We ran r2SCAN+U on V10Ti3O16 (Pm-3n, No. 223) and found that its net magnetization μ₀M with unconstrained spin directions is 0.00 T.